When Li6TeS2 in P-62m is calculated with HSEsol, the calculated least direct gap is 3.84 eV, the density is 2.67 g/cm³ and the energy above competing phases is 95 meV/atom.
When alpha-chromium tetrafluoride is calculated with r2SCAN+rVV10, the calculated least direct gap is 1.16 eV.
When SrBiO3 in I4/m is calculated with HSE06, the calculated least direct gap is 2.01 eV.
We ran HSE06 on KYMgTe3 in Cmcm and found that its calculated least direct gap is 2.45 eV.
We ran r²SCAN on cubic disodium tungstate and found that its calculated least direct gap is 5.74 eV.
We ran r²SCAN on BaAlO(BO3) in P3 and found that its calculated least direct gap is 4.96 eV.
We ran r2SCANh on LuSBr in R-3m and found that its calculated least direct gap is 4.16 eV, its density is 5.71 g/cm³ and its energy above competing phases is 120 meV/atom. In experiments on LuSBr (FeOCl type, Pmmn), the density is 5.67 g/cm³ (X-ray density).
When GaAsO3 in P-1 is calculated with HSE06, the calculated least direct gap is 5.22 eV.
When vacancy-ordered double perovskite caesium hafnium iodide is calculated with HSE06, the calculated least direct gap is 3.02 eV.
When LiMg2AlS4 in Pmn21 is calculated with r2SCANh, the calculated least direct gap is 5.14 eV, the density is 2.05 g/cm³ and the energy above competing phases is 11 meV/atom.
We ran HSE06 on Hg3Au2S4 in Pban and found that its calculated least direct gap is 2.36 eV.
We ran HSE06 on K3TaS4 in I-43m and found that its calculated least direct gap is 3.46 eV.